Q: What does revPBE give for AlBNAs [Pmm2] (remark: doubtful: it includes the strain energy of another functional's geometry)?
A: The ΔHf is -0.13 eV atom⁻¹.

Task: estimate the PBEsol result for NiFe [P2/m].
Answer: ΔHf -0.02 eV atom⁻¹

Q: What does MACE-MPA-0 (machine-learned potential) give for CoCu [P63/mmc]?
A: The ΔHf is 0.14 eV atom⁻¹.

Q: What does PBE+D3(BJ) give for Ga3P2As [Imm2] (remark: doubtful: it includes the strain energy of another functional's geometry)?
A: The ΔHf is -0.36 eV atom⁻¹.

Task: estimate the vdW-DF-C09 result for SnReS2Se2 [P3m1].
Answer: ΔHf -0.19 eV atom⁻¹

Q: What does r2SCAN give for Pt3Zn3Ge2 [Pm] (remark: doubtful: it relaxed to a cell whose proportions differ from the given one's by over 8%)?
A: The ΔHf is -0.35 eV atom⁻¹.

Task: estimate the r2SCAN result for ordered Ge0.5Sn0.5O2 [P-4m2] (remark: doubtful: it includes the strain energy of another functional's geometry).
Answer: ΔHf -1.58 eV atom⁻¹

Q: What does rev-vdW-DF2 give for TaIrS4 [P2/m] (remark: doubtful: it includes the strain energy of another functional's geometry)?
A: The ΔHf is -0.83 eV atom⁻¹.

Task: estimate the SCAN result for VSe [P63mc] (remark: doubtful: it includes the strain energy of another functional's geometry).
Answer: ΔHf -0.57 eV atom⁻¹

Q: What does PBEsol give for Al2B3N3P2 [Cm] (remark: doubtful: it includes the strain energy of another functional's geometry)?
A: The ΔHf is -0.76 eV atom⁻¹.

Q: What does PBE give for Tm2Ni21B6 [Fm-3m]?
A: The ΔHf is -0.36 eV atom⁻¹.

Q: What does MACE-MPA-0 (machine-learned potential) give for ordered NiSn0.25Si0.75 [R3]?
A: The ΔHf is -0.27 eV atom⁻¹.

Q: What does PET-MAD-S 1.6 (machine-learned potential) give for Ti4CN3 [C2/m]?
A: The ΔHf is -1.79 eV atom⁻¹.

Task: estimate the r2SCAN result for Ru2PtIrSi4 [Pm] (remark: doubtful: it includes the strain energy of another functional's geometry).
Answer: ΔHf -0.70 eV atom⁻¹

Q: What does PBEsol give for Mn3Sn [P63/mmc] (remark: doubtful: it includes the strain energy of another functional's geometry)?
A: The ΔHf is 0.16 eV atom⁻¹.

Task: estimate the PBEsol result for silver bifluoride (AgHF2) [R-3m].
Answer: ΔHf -1.27 eV atom⁻¹

Q: What does PBE give for SnBi2Te4 [Cmme]?
A: The ΔHf is -0.14 eV atom⁻¹.
Experimentally, SnBi2Te4 (R-3m) has a formation enthalpy of -170.5 kJ/mol (298 K, EMF).

Task: estimate the LDA result for CdSnS2 [P4mm].
Answer: ΔHf -0.33 eV atom⁻¹

Task: estimate the rev-vdW-DF2 result for ZnSnO2 [P21/m].
Answer: ΔHf -1.34 eV atom⁻¹

Task: estimate the PBE result for Ta3Nb3C4 [P3m1] (remark: doubtful: it includes the strain energy of another functional's geometry).
Answer: ΔHf -0.39 eV atom⁻¹

Q: What does PBE+D3(BJ) give for ordered Cs0.5Rb0.5PbI3 [P4/mmm] (remark: doubtful: it includes the strain energy of another functional's geometry)?
A: The ΔHf is -1.23 eV atom⁻¹.

Task: estimate the WC result for ReMoO6 [Cmmm] (remark: doubtful: it includes the strain energy of another functional's geometry).
Answer: ΔHf -1.80 eV atom⁻¹

Q: What does LDA give for FePtNi2 [R-3m] (remark: doubtful: it includes the strain energy of another functional's geometry)?
A: The ΔHf is 0.02 eV atom⁻¹.

Q: What does MACE-MPA-0 (machine-learned potential) give for Na2H2PCl [Pm] (remark: doubtful: it includes the strain energy of another functional's geometry)?
A: The ΔHf is -0.61 eV atom⁻¹.